Simulation summary

compound, space group, system, functional, remark, result
monoclinic Sc2FeC2 (001), No. 12, thickness t = 10.8 Å, DFT (PBEsol), -, density of electronic states g(E) within roughly 0.2 eV on either side of the Fermi level 0.800 states/eV per atom; electron spin polarization in an energy window around E_F -2.66 %; largest atomic spin magnetic moment 0.565 Bohr magnetons
monoclinic Ca2AgCu2 (010), No. 15, thickness t = 8.4 Å, DFT-LDA, doubtful: it includes the strain energy of another functional's geometry, surface energy 0.94 J/m²
hexagonal Hf4GaSnN2, No. 187, "substitutional Nb impurity at the Hf site (site 2 of 2), 1 of 16 replaced", DFT (r2SCAN), -, lattice parameter a 3.220 Å; c-axis length 14.16 Å; mean distance between the dopant and its 3 nearest neighbours 2.242 Å; atomic volume change ΔΩ/Ω_0 -0.494 %
BaCu, R-3m, "(11-20) surface, 6.6 Å film", rev-vdW-DF2, doubtful: it includes the strain energy of another functional's geometry, surface energy 0.57 J/m²
tetragonal Mg2AgAlSe4, No. 121, -, DFT (PBEsol), -, C33 63.93 GPa; C44 22.13 GPa; isotropic Poisson ratio (VRH) 0.363; v_L (polycrystal) 4.276 km/s; transverse sound velocity v_t of the polycrystalline aggregate 1.981 km/s; θ_D^el 226.9 K
monoclinic InAl2Sb3 (100), No. 5, thickness t = 20.0 Å, DFT (PBEsol), -, surface energy 0.54 J/m²
triclinic MnFeAu4Ag12, No. 2, -, hybrid DFT (HSE06), -, total magnetic moment per atom 0.45 μB per atom
triclinic TaNbV2O10, No. 1, "neutral O vacancy (site 1 of 10), 28-atom simulation cell", SOGGA, -, total magnetization of the cell 1.999 Bohr magnetons; largest atomic spin magnetic moment 0.896 Bohr magnetons
tetragonal Sr2Cu2ZnO2Se2 (100), No. 139, thickness t = 6.0 Å, PET-MAD-S 1.6+D3(BJ) (machine-learned potential), -, surface energy 1.11 J/m²
orthorhombic MoSiGe, No. 65, -, DFT (r2SCAN), -, density of electronic states g(E) within roughly 0.4 eV on either side of the Fermi level 0.140 states/eV per atom
trigonal ZrW2CrMo2N6, No. 149, -, MACE-MPA-0 (machine-learned potential), -, Voigt–Reuss–Hill shear modulus 125.0 GPa; Young's modulus (Voigt–Reuss–Hill average) 331.8 GPa; C11 441.3 GPa; C12 206.4 GPa; C13 234.7 GPa; C33 742.4 GPa
triclinic Ba2Se3 (010), No. 2, thickness t = 14.7 Å, DFT (PBEsol), -, theoretical minimum direct band gap 1.710 eV
tetragonal indium monobismuthide (InBi), No. 129, "substitutional Si impurity at the Bi site, x_Si = 6.25%", DFT-LDA, -, density of electronic states g(E) within roughly 0.4 eV on either side of the Fermi level 0.340 states/eV per atom
tetragonal La5Ag4Al (110), No. 123, thickness t = 10.6 Å, PET-OMat-S (machine-learned potential), -, surface energy 0.64 J/m²
tetragonal RhPt2Zn (100), No. 139, thickness t = 3.8 Å, DFT (r2SCAN), -, electron work function 5.27 eV
ZrMnGe, -, "(001) surface slab, thickness ≈ 14 Å, indices referred to the ordered cell, Ti substituted for the outermost Zr", SOGGA, -, electron work function 4.06 eV